First-principles data

* Ru(0001) surface with a 1/4 ML p(2×2) oxygen adlayer in hcp hollow sites, surface Ru atom (bonded to O and 9 Ru, and to N of the adsorbate; 1.0 Å below the adsorbate-free surface's top heavy atom) beside intact adsorbed NH2, surface concentration Γ = 0.99 nm⁻²: RPBE ΔSCF on r2SCAN+rVV10 geometries Ru 3d5/2 BE (vs. E<sub>F</sub>, one-point calibration to experiment) 280.17 eV, Ru 3d5/2 chemical shift referenced to the substrate's own Ru 3d5/2 line 0.18 eV